DFT results

A (013)-oriented surface of La6CoHg2 [No. 38] (spin polarization neglected) was studied in r²SCAN, where its γ_surf equals 0.81 J m-2.
A (10-2)-oriented surface of Sr2VCl6 [No. 14] was studied in r²SCAN, where its γ_surf equals 0.23 J m-2.
Within r²SCAN, a (10-12)-oriented surface of CaIn2 [No. 194] is found to have a γ_surf of 0.78 J m-2.
The (100) surface of HfTiIr [Imma] was studied in r²SCAN, where its γ_surf equals 2.43 J m-2.
Within r²SCAN, a (120)-oriented surface of MgIrO4 [No. 13] is found to have a γ_surf of 1.06 J m-2.
Within r²SCAN, a (001)-oriented surface of CaY2Te4 [No. 12] is found to have a γ_surf of 0.37 J m-2.
A (010)-oriented surface of RhBr3 (rhodium tribromide) [No. 62] was studied in r2SCAN+U+rVV10, where its γ_surf equals 0.13 J m-2.
Within r2SCAN+rVV10, a (010)-oriented surface of Ni2PdS4 [No. 74] is found to have a γ_surf of 0.98 J m-2.
Within r²SCAN, the (110) surface of In3Al5O12 [Ia-3d] is found to have a γ_surf of 2.07 J m-2.
A (312)-oriented surface of La4SnBi2 [No. 122] was studied in GGA-PBEsol, where its γ_surf equals 0.90 J m-2.
Within r²SCAN, the (100) surface of NaInSi2O6 [C2/c] is found to have a γ_surf of 1.17 J m-2.
Within r²SCAN, a (102)-oriented surface of KPtIn6 [No. 123] is found to have a γ_surf of 0.56 J m-2.
A (110)-oriented surface of ZrOS (zirconium oxide sulfide) [No. 198] was studied in r²SCAN, where its γ_surf equals 0.95 J m-2.
Within r²SCAN, a (012)-oriented surface of Dy4GaS2 [No. 63] is found to have a γ_surf of 1.07 J m-2.
Within GGA-PBEsol, a (101)-oriented surface of YCuSb2 [No. 129] is found to have a γ_surf of 0.87 J m-2.
Within r2SCAN+rVV10, a (110)-oriented surface of Tl2CdSnS4 [No. 121] (remark: may be polar) is found to have a γ_surf of 0.74 J m-2.
Within r²SCAN, the (110) surface of SrSmAlO4 [I4mm] is found to have a γ_surf of 1.40 J m-2.
A (100)-oriented surface of A15 Zr3Au was studied in r²SCAN, where its γ_surf equals 1.87 J m-2.
A (010)-oriented surface of SrCd3O4 [No. 44] was studied in r²SCAN, where its γ_surf equals 0.61 J m-2.
The (001) surface of Al2GeS [I-42d] was studied in r²SCAN, where its γ_surf equals 0.98 J m-2.
A (102)-oriented surface of Lu2WO6 [No. 13] was studied in r²SCAN, where its γ_surf equals 1.22 J m-2.
A (010)-oriented surface of Ba3ThSe7 [No. 44] was studied in r2SCAN+rVV10, where its γ_surf equals 0.50 J m-2.
A (310)-oriented surface of TiGeO4 [No. 65] was studied in r2SCAN+rVV10, where its γ_surf equals 1.38 J m-2.
Within r²SCAN, a (101)-oriented surface of Sr3UN4 [No. 42] (remark: may be polar) is found to have a γ_surf of 0.81 J m-2.
A (01-11)-oriented surface of Fe2Zn [No. 164] was studied in r2SCAN+rVV10, where its γ_surf equals 2.17 J m-2.
A (111)-oriented surface of BeP2 (beryllium diphosphide) [No. 15] was studied in r2SCAN+rVV10, where its γ_surf equals 1.10 J m-2.
A (101)-oriented surface of Cu2BeSiTe4 [No. 121] was studied in r2SCAN+rVV10, where its γ_surf equals 0.53 J m-2.
A (101)-oriented surface of V2BC [No. 63] was studied in GGA-PBEsol, where its γ_surf equals 2.58 J m-2.
Within r2SCAN+rVV10, the (112) surface of BaSnSb2 [I4/mcm] is found to have a γ_surf of 0.59 J m-2.
A (111)-oriented surface of ZnAl5O8 [No. 216] was studied in GGA-PBEsol, where its γ_surf equals 0.17 J m-2.
Within r2SCAN+rVV10, a (001)-oriented surface of Sb2OTe2 [No. 129] (remark: perhaps lowered by a distortion) is found to have a γ_surf of 0.22 J m-2.
A (11-21)-oriented surface of Zr6PtBi2 [No. 189] was studied in r²SCAN, where its γ_surf equals 1.49 J m-2.